Calculated properties

Calculations on monoclinic MgCdTeSe [Cc, No. 9] with PBEsol yield a formation enthalpy of -0.7 eV atom⁻¹. Calculations on the (11-20) surface of V2SnO6 [P-31m] (7.3 Å film) with HSE06 (remark: doubtful: this k-mesh is coarse for a metal) yield an ionization potential (IP) of 7.0 eV. Calculations on KLaNb2O6 [I-42m] with MACE-MPA-0 (machine-learned potential) yield a formation enthalpy of -2.8 eV atom⁻¹. With HSE06, we obtain for ruthenium incorporated on the platinum sublattice (Ru_Pt) (site 1 of 3) in tetragonal Pt3Al [P4/mbm, No. 127] (1/24 substitution) a DOS within ~0.4 eV of EF of 0.413 states/eV per atom.